Computed values

We ran r2SCAN on a Zn atom (bonded to 4 O at 1.86 to 2.11 Å) in amorphous oxide of In and Zn in the atomic ratio 2:1 (quenched, defect-free, sample ID 6) (remark: such values missed their lab check; a learned potential made the glass) and found that its ⁶⁷Zn C_Q is -35.9 MHz and its asymmetry parameter of the nuclear quadrupole interaction is 0.35.